crystal & case & theory & remark & result \\
\hline
the Σ29 (423)[11-2] symmetric tilt grain boundary in bcc W & - & r2SCAN + Landauer transport & this method missed its lab check; may not be converged & specific resistance 1.59 fΩ m²; average probability of electron reflection 57.0 %; Landauer conductance per unit cross-sectional area 0.3591 ×10¹⁵ S/m² \\
the bcc Mo(110) / 7.1 H atoms per nm² / bcc Mo(110) junction & listed from the bottom up, close-packed rows parallel & LAK + Landauer transport & the same calculation in r2SCAN missed its lab check on sharp joins of pure metals; an idealized interface & specific resistance 0.275 fΩ m²; average probability of electron reflection 23.5 %; Landauer conductance per unit cross-sectional area 0.8539 ×10¹⁵ S/m² \\
the asymmetric 52.2° grain boundary (3 -4 0)/(2 -11 10) (Σ75) in fcc Al & - & PBEsol + Landauer transport & the same calculation in r2SCAN missed its lab check & specific resistance 0.382 fΩ m²; mean reflection coefficient for electrons arriving from the (3 $\bar{4}$ 0) grain 35.8 %; mean reflection coefficient for electrons arriving from the (2 $\bar{1}$1 10) grain 35.6 %; Landauer conductance per unit cross-sectional area 0.9338 ×10¹⁵ S/m² \\
Σ3 (441)/(225)[1$\bar{1}$0] asymmetric tilt grain boundary of CsCl-structured RuAl & - & PBEsol + Landauer transport & the same calculation in r2SCAN missed its lab check on pure metals' clean boundaries & specific resistance 1.41 fΩ m²; mean reflection coefficient for electrons arriving from the (441) grain 66.0 %; mean reflection coefficient for electrons arriving from the (225) grain 65.5 %; Landauer conductance per unit cross-sectional area 0.4667 ×10¹⁵ S/m² \\